First-principles data

PW91 run on Fe6GaBi (P-6m2), spins ferromagnetic (remark: doubtful: it includes the strain energy of another functional's geometry) finished: enthalpy of formation = 0.2 eV per atom